First-principles data

bare Ru(0001) slab, reaction [C2F3O2]* + Ru(EtCp)2 → EtCp* + [C2F3O2]Ru(EtCp)* (Ru(EtCp)2 = bis(ethylcyclopentadienyl)ruthenium) at a full inhibitor layer of CF3COOH (bound by CF3COOH → C2O2F3* + ½ H2; 6.3 per nm²), 1.57 nm² of surface per supercell
functional: rev-vdW-DF2//r²SCAN+rVV10
remark: not checked against measurements; a structure isn't fully relaxed; a surface atom is drawn up, over an unknown barrier; from a constrained structure, not a true saddle; its electronic state is in doubt
TS energy relative to separated reactants: 9.34 eV
ΔE‡ (from the adsorbed state): 10.07 eV

clean (100)-oriented TiN surface, reaction [CH3S]* + MoCl5 → Cl* + [CH3S]MoCl4* at a full inhibitor layer of methanethiol (bound by MeSH → CH3S* + ½ H2; 6.2 per nm²), less one molecule per cell,, 1.78 nm² of surface per supercell
functional: r²SCAN+rVV10
remark: not checked against measurements; from a constrained structure, not a true saddle; the top may be a constrained point on the way into the layer
TS energy relative to separated reactants: -1.38 eV

methylated a-SiO2 representing SiOCH, with surface densities of 2.8 nm⁻² for Si-CH3 and 1.4 nm⁻² for OH, reaction [CHO2]* + Ru(EtCp)2 → EtCp* + [CHO2]Ru(EtCp) (Ru(EtCp)2 = bis(ethylcyclopentadienyl)ruthenium) at a full inhibitor layer of HCOOH (bound by HCOOH + OH* → CHO2* + H2O; 1.4 per nm²), 1.45 nm² of surface per supercell
functional: r²SCAN+rVV10
remark: not checked against measurements; from a constrained structure, not a true saddle; one patch of a glass that a learned potential made; the slab may have a lower form
TS energy relative to separated reactants: 2.75 eV
ΔE‡ (from the adsorbed state): 3.43 eV

amorphous Al2O3 surface with an OH density of 7.2 nm⁻², reaction O-H* + B2H6 → O-B2H5* + H2, 1.11 nm² of surface per supercell
functional: optB88-vdW//r²SCAN+rVV10
remark: r2SCAN+rVV10 missed its lab check on barriers; a higher saddle may lie on the way; one patch of a glass that a learned potential made; other bonds change too; the slab has a lower form
TS energy relative to separated reactants: 0.18 eV

amorphous organosilicate dielectric (SiCOH) averaging 0.67 methyl groups per silicon atom (simulated as Si27C18O45H54), reaction Si-O + NH3 → Si-NH2 + H-O of one molecule with one Si-O bond, single typical site: bond length 1.63 Å, Si under attack with 3 O and 1 C neighbors, departing O with 2 Si neighbors and a bond angle of 148°
functional: r²SCAN+rVV10
remark: barely checked against measurements; the glass is a bond-switching model; probably about 0.2 eV too low, to judge by coupled cluster on molecules
energy of the transition state with respect to the separated reactants (free molecule and glass): 1.71 eV
barrier height from the molecule's lowest-energy configuration adjacent to the bond: 1.91 eV

amorphous Ta2O5 surface with an OH density of 4.7 nm⁻², reaction [C5H7O2]* + MoCl5 → Cl* + [C5H7O2]MoCl4* at a full inhibitor layer of acetylacetone (enol) (bound by Hacac + OH* → C5H7O2* + H2O; 3.1 per nm²), 1.27 nm² of surface per supercell
functional: HSE06-D3(BJ)//r²SCAN+rVV10
remark: not checked against measurements; a higher saddle may lie on the way; an unconfirmed saddle; one patch of a glass that a learned potential made; the slab has a lower form
TS energy relative to separated reactants: 0.34 eV
ΔE‡ (from the adsorbed state): 1.45 eV

a-Si3N4 with an areal density of 4.3 per nm² for NH2 and 4.3 per nm² for NH, reaction RuO4 → RuO4* (in which the surface's Si-N bond parts) at a full inhibitor layer of CF3COOH (bound by CF3COOH + NH2* → C2O2F3* + NH3; 3.4 per nm²), 1.16 nm² of surface per supercell
functional: rev-vdW-DF2//r²SCAN+rVV10
remark: not checked against measurements; from a constrained structure, not a true saddle; its edge-sharing tetrahedra may be unusually reactive; one patch of a glass that a learned potential made; the slab has a lower form
TS energy relative to separated reactants: 3.19 eV
ΔE‡ (from the adsorbed state): 3.58 eV
inhibitor-induced shift in transition-state energy (inhibited minus uninhibited surface, each at its best site): 2.86 eV

bare Pt(111) slab, reaction HfCl4 → HfCl3* + Cl* at a full inhibitor layer of acetic acid (bound by AcOH → C2H3O2* + ½ H2; 7.2 per nm²), 1.67 nm² of surface per supercell
functional: r²SCAN+rVV10
remark: not checked against measurements; a higher saddle may lie on the way; from a constrained structure, not a true saddle; includes a rearrangement of the surface; the inhibitors move aside, over an unknown barrier; the top may be a constrained point on the way into the layer
TS energy relative to separated reactants: 0.02 eV
inhibitor-induced shift in transition-state energy (inhibited minus uninhibited surface, each at its best site): 1.70 eV

bare Co(0001) slab, reaction MoCp2H2 → C10H11Mo* + H* (by C-H scission; MoCp2H2 = bis(cyclopentadienyl)dihydridomolybdenum), 0.84 nm² of surface per supercell
functional: r²SCAN+rVV10
remark: this method missed its lab check on barriers; a higher saddle may lie on the way
TS energy relative to separated reactants: -1.66 eV

amorphous HfO2 with 6.7 OH per nm², reaction O-H* + Hf(NO3)4 → O-Hf(NO3)3* + HNO3, 1.19 nm² cell
functional: ωB97M-V//r²SCAN+rVV10
remark: r2SCAN+rVV10 missed its lab check on barriers; one patch of a glass that a learned potential made
TS energy relative to separated reactants: -1.65 eV

bare W(110) slab, reaction HfCp2Me2 → C12H15Hf* + H* (by C-H scission; HfCp2Me2 = bis(cyclopentadienyl)dimethylhafnium), 1.13 nm² of surface per supercell
functional: rev-vdW-DF2//r²SCAN+rVV10
remark: r2SCAN+rVV10 missed its lab check on barriers; a higher saddle may lie on the way; a lower path may exist
TS energy relative to separated reactants: -1.23 eV

bare Mo(110) slab, reaction [C4H9S]* + MoCl5 → Cl* + [C4H9S]MoCl4* at a full inhibitor layer of butanethiol (bound by BuSH → C4H9S* + ½ H2; 5.9 per nm²), less one molecule per cell,, 1.54 nm² of surface per supercell
functional: r²SCAN+rVV10
remark: not checked against measurements; the top may be a constrained point on the way into the layer
TS energy relative to separated reactants: -1.71 eV

amorphous SiO2 network averaging 1/6 OH group per Si atom (model stoichiometry Si36O75H6), reaction Si-O + HF → Si-F + H-O of one molecule with one Si-O bond, lowest among the bonds of this kind examined
functional: r²SCAN on r²SCAN+rVV10 geometries
remark: barely checked against measurements; the glass is a bond-switching model; probably about 0.2 eV too low, to judge by coupled cluster on molecules; the attacked bond doesn't fully break
energy of the transition state with respect to the separated reactants (free molecule and glass): 0.58 eV

non-crystalline LaAlO3, reaction La-O + NH3 → La-NH2 + H-O of one molecule with one La-O bond, lowest among the bonds of this kind examined
functional: r²SCAN on r²SCAN+rVV10 geometries
remark: barely checked against measurements; a learned potential made the glass; probably about 0.2 eV too low, to judge by coupled cluster on molecules; the search is unsure in glasses with a metal; the attacked bond doesn't fully break
energy of the transition state with respect to the separated reactants (free molecule and glass): -0.16 eV

a-SiBCN containing 8 at.% H (Si28B24N54C8H10 cell), reaction Si-N + HF → Si-F + H-N of one molecule with one Si-N bond, for a single 1.8 Å bond selected for its low transition-state energy, attacked Si coordinated by 3 N and 1 C, leaving N by 3 Si at 100° and 107° to that bond
functional: r²SCAN on r²SCAN+rVV10 geometries
remark: barely checked against measurements; the glass is a bond-switching model; this glass's gap and easiest reactions may be those of defects; probably about 0.2 eV too low, to judge by coupled cluster on molecules; the attacked bond doesn't fully break
energy of the transition state with respect to the separated reactants (free molecule and glass): -0.19 eV
barrier height from the molecule's lowest-energy configuration adjacent to the bond: 0.57 eV

non-crystalline Si4O5N2, reaction Si-N + HF → Si-F + H-N of one molecule with one Si-N bond, arithmetic mean across 3 typical bonds
functional: r²SCAN on r²SCAN+rVV10 geometries
remark: barely checked against measurements; a learned potential made the glass; probably about 0.2 eV too low, to judge by coupled cluster on molecules; at some sites the attacked bond doesn't fully break; at some sites a higher saddle may lie on the way
energy of the transition state with respect to the separated reactants (free molecule and glass): 1.04 eV
barrier height from the molecule's lowest-energy configuration adjacent to the bond: 1.39 eV

disordered RuO2/Ru(0001) with 3.8 OH nm⁻², a stand-in for ruthenium's native oxide, reaction O-[C3H9Si]* + Ru(EtCp)2 → O-Ru(EtCp)* + [C3H9Si]EtCp (Ru(EtCp)2 = bis(ethylcyclopentadienyl)ruthenium) at a full inhibitor layer of (dimethylamino)trimethylsilane (bound by SiMe3(NMe2) + H* → SiC3H9* + C2H7N; 2.5 per nm²), less one molecule per cell,, 1.57 nm² of surface per supercell
functional: optB88-vdW//r²SCAN+rVV10
remark: not checked against measurements; a structure isn't fully relaxed; from a constrained structure, not a true saddle; its electronic state is in doubt; one patch of a glass that a learned potential made; other bonds change too
TS energy relative to separated reactants: 2.52 eV
ΔE‡ (from the adsorbed state): 3.61 eV

SiN:H (amorphous, H content 20 at.%, model Si44N62H26), reaction Si-H + H2S → Si-SH + H2 of one molecule with one Si-H bond, a single 1.47 Å bond taken as typical, Si under attack has 1 Si–H and 3 Si–N bonds, leaving H is bonded to 1 Si
functional: r²SCAN+rVV10
remark: barely checked against measurements; the glass is a bond-switching model; other bonds change too; probably about 0.2 eV too low, to judge by coupled cluster on molecules; leaves out any barrier to the bond's final parting
energy of the transition state with respect to the separated reactants (free molecule and glass): 1.98 eV
barrier height from the molecule's lowest-energy configuration adjacent to the bond: 1.65 eV

non-crystalline Si2N2O, reaction Si-N + NH3 → Si-NH2 + H-N of one molecule with one Si-N bond, one representative scissile bond of 1.69 Å making angles of 90° and 156° at N, first shells: 1 O and 3 N around the attacked Si, 3 Si around the leaving N
functional: r²SCAN on r²SCAN+rVV10 geometries
remark: barely checked against measurements; a learned potential made the glass; probably about 0.2 eV too low, to judge by coupled cluster on molecules; the attacked bond doesn't fully break; a higher saddle may lie on the way
energy of the transition state with respect to the separated reactants (free molecule and glass): 2.78 eV
barrier height from the molecule's lowest-energy configuration adjacent to the bond: 1.52 eV

FSG dielectric (SiOF) with [F] = 7 at.% (Si36F8O68), reaction Si-O + H2 → Si-H + H-O of one molecule with one Si-O bond, single typical site: bond length 1.62 Å, Si under attack with 4 O neighbors, departing O with 2 Si neighbors and a bond angle of 128°
functional: r²SCAN+rVV10
remark: barely checked against measurements; the glass is a bond-switching model; probably about 0.2 eV too low, to judge by coupled cluster on molecules; a higher saddle may lie on the way
energy of the transition state with respect to the separated reactants (free molecule and glass): 2.69 eV
barrier height from the molecule's lowest-energy configuration adjacent to the bond: 2.82 eV

hydrogenated amorphous silicon carbonitride (a-SiCN:H, 39 at.% H, Si36N22C28H54 cell), reaction Si-N + H2 → Si-H + H-N of one molecule with one Si-N bond, at one 1.75 Å bond chosen for its low-energy transition state, attacked Si coordinated by 2 N and 2 C, leaving N by 1 H and 2 Si at 108° and 115° to that bond
functional: PBE0-D3(BJ) on r²SCAN+rVV10 geometries
remark: barely checked against measurements; the glass is a bond-switching model; probably about 0.2 eV too low, to judge by coupled cluster on molecules; the highest of 2 saddles; the attacked bond doesn't fully break
energy of the transition state with respect to the separated reactants (free molecule and glass): 1.51 eV
barrier height from the molecule's lowest-energy configuration adjacent to the bond: 1.64 eV

H-free amorphous silicon oxycarbide with 9 at.% C (Si42C10O64 model), reaction Si-O + HCl → Si-Cl + H-O of one molecule with one Si-O bond, single site chosen for a low-energy transition state: bond length 1.7 Å, Si under attack with 3 O and 1 C neighbors, departing O with 2 Si neighbors and a bond angle of 125°
functional: r²SCAN+rVV10
remark: barely checked against measurements; the glass is a bond-switching model; probably about 0.2 eV too low, to judge by coupled cluster on molecules
energy of the transition state with respect to the separated reactants (free molecule and glass): 0.30 eV
barrier height from the molecule's lowest-energy configuration adjacent to the bond: 0.79 eV

amorphous TiO2 surface with an OH density of 4.1 nm⁻², reaction O-H* + Ru(tmm)(CO)3 → O-Ru(CO)3(tmm·H)* (Ru(tmm)(CO)3 = tricarbonyl(trimethylenemethane)ruthenium) at a full inhibitor layer of acetylacetone (enol) (bound by Hacac + OH* → C5H7O2* + H2O; 2.0 per nm²), 1.46 nm² of surface per supercell
functional: r²SCAN+rVV10
remark: not checked against measurements; from a constrained structure, not a true saddle; one patch of a glass that a learned potential made
TS energy relative to separated reactants: 0.65 eV
ΔE‡ (from the adsorbed state): 1.49 eV
inhibitor-induced shift in transition-state energy (inhibited minus uninhibited surface, each at its best site): 0.36 eV

clean (001) surface of C54-type TiSi2, reaction RuCpEt(CO)2 → Ru(C5H5)Et(CO)* + CO* (RuCpEt(CO)2 = dicarbonyl(cyclopentadienyl)(ethyl)ruthenium), 1.57 nm² of surface per supercell
functional: rev-vdW-DF2//r²SCAN+rVV10
remark: r2SCAN+rVV10 missed its lab check on barriers; a higher saddle may lie on the way; other bonds change too; the slab has a lower form
TS energy relative to separated reactants: -2.43 eV